DFT results

With r2SCAN meta-GGA, we obtain for Zr3Ru2Rh in P4/mmm, tetragonal an energy of formation of -0.7 eV per atom.
With r2SCAN+rVV10, we obtain for Ca8SnBi5 in I-4, tetragonal an energy of formation of -1.0 eV per atom.
Calculations on Ba2Zn3 in Cmcm, orthorhombic with r2SCAN meta-GGA yield an energy of formation of -0.2 eV per atom.
Calculations on CaTiO3 in R-3, rhombohedral with r2SCAN meta-GGA yield an energy of formation of -3.4 eV per atom. Experimentally, CaTiO3 (Pnma) has a formation enthalpy of -1660.6 kJ/mol (298 K).
Calculations on HfTi2PdN in P4/mmm, tetragonal with r2SCAN meta-GGA yield an energy of formation of -1.1 eV per atom.
With r2SCAN+U, we obtain for CaGa2MoO6 in C2/c, monoclinic an energy of formation of -2.4 eV per atom.
With r2SCAN+rVV10, we obtain for Li2BaHfCl8 in C2/m, monoclinic an energy of formation of -2.3 eV per atom.
With r2SCAN+rVV10, we obtain for Cs3PrSm2Se6 in C2/m, monoclinic an energy of formation of -2.0 eV per atom.
Calculations on CaIrSi in P4/nmm with r2SCAN meta-GGA yield an energy of formation of -0.9 eV per atom.
With r2SCAN meta-GGA, we obtain for Y3Ni3Si in C2/m, monoclinic an energy of formation of -0.5 eV per atom.
With r2SCAN meta-GGA, we obtain for FeNi4Rh in P6/mmm, hexagonal an energy of formation of 0.0 eV per atom.
With r2SCAN meta-GGA, we obtain for Zr2VB6 in P6/mmm, hexagonal an energy of formation of -0.9 eV per atom.
With r2SCAN meta-GGA, we obtain for Sc2Au2Ga in P4/mbm an energy of formation of -0.7 eV per atom.
Calculations on C17H13F3N2O3S in P-1, triclinic with r2SCAN+rVV10 yield an energy of formation of -0.2 eV per atom.
Calculations on C14H8Cl2CuO4 in P21/c with r2SCAN+rVV10 yield an energy of formation of -0.2 eV per atom.
Calculations on CsRb2Ag2Cl7 in I4/mmm, tetragonal with r2SCAN+rVV10 yield an energy of formation of -1.5 eV per atom.
With r2SCAN meta-GGA, we obtain for SrPa4O10 in I4/mmm, tetragonal an energy of formation of -3.8 eV per atom.
With r2SCAN+U, we obtain for MgMnO2 in Pmmn, orthorhombic an energy of formation of -2.5 eV per atom.
With r2SCAN meta-GGA, we obtain for Ge2TaNbS4 in P-6m2, hexagonal an energy of formation of -0.8 eV per atom.
Calculations on Sr2Pt4Ga3P in P-4m2, tetragonal with r2SCAN meta-GGA yield an energy of formation of -0.9 eV per atom.
With r2SCAN meta-GGA, we obtain for Ca2Ag4Zn3Ga in P-4m2, tetragonal an energy of formation of -0.2 eV per atom.
With r2SCAN meta-GGA, we obtain for CaCrAl11 in C2/m, monoclinic an energy of formation of -0.1 eV per atom.
With r2SCAN meta-GGA, we obtain for Pd7Pt4Cu in P-3m1 an energy of formation of 0.0 eV per atom.
Calculations on Y2CoZn2 in C2/m, monoclinic with r2SCAN meta-GGA yield an energy of formation of -0.3 eV per atom.
With r2SCAN+rVV10, we obtain for CsTlPbBi2 in I-4m2, tetragonal an energy of formation of -0.3 eV per atom.
With r2SCAN meta-GGA, we obtain for Hf2CSb in P63/mmc, hexagonal an energy of formation of -0.8 eV per atom.
With r2SCAN meta-GGA, we obtain for Ba2AgAu3Ge4 in P-4m2, tetragonal an energy of formation of -0.5 eV per atom.
Calculations on VMnRuAl in P4mm, tetragonal with r2SCAN meta-GGA yield an energy of formation of -0.4 eV per atom.
Calculations on MgVIr2 in P4/mmm with r2SCAN meta-GGA yield an energy of formation of -0.5 eV per atom.
Calculations on Pm3TmS6 in R-3, rhombohedral with r2SCAN+rVV10 yield an energy of formation of -2.4 eV per atom.
With r2SCAN meta-GGA, we obtain for In2CrPuO8 in Cmmm an energy of formation of -2.1 eV per atom.
Calculations on CeAm3O8 in R-3m, rhombohedral with r2SCAN meta-GGA yield an energy of formation of -3.2 eV per atom.